compound & space group & system & method & result \\
\hline
GaAl$_{4}$Sb$_{5}$ & Imm2 & temperature: 600 & r²SCAN+rVV10 & κ$_{ph}$ ∥ c (600 K, BTE, r2SCAN) 15.41 W/(m·K) \\
Zn$_{3}$BeS$_{4}$ & R3m & temperature: 300 & PBEsol & lattice thermal conductivity κ$_{l}$ parallel to c at T = 300 K from Boltzmann transport calculations with the PBEsol functional 19.58 W/(m·K) \\